DFT (r2SCAN) gives CaCu2Al3 [P6/mmm] a shear modulus of 68 GPa and a Young's modulus of 163 GPa.
HSEsol predicts that HgCuAgSiSe<sub>4</sub> [I-4] has a net moment of 0.00 μB/atom.